[r²SCAN] CaCu₄P₂ (space group P4₂/mnm, no. 136): absorption cross section per unit volume of a small sphere in water from 400 to 700 nm = 14 μm²/μm³, absorption cross section per unit volume of a small sphere in water from 700 to 1350 nm = 5.7 μm²/μm³